When a substitutional B impurity neighboring a substitutional Pt impurity in diamond cubic silicon (charge 0, Cs but nearly C3v symmetry) is calculated with RPBE at r2SCAN's lattice, the average B–Si bond length (3 bonds of the defect B, 64-site supercell, single k-point) is 2.079 Å.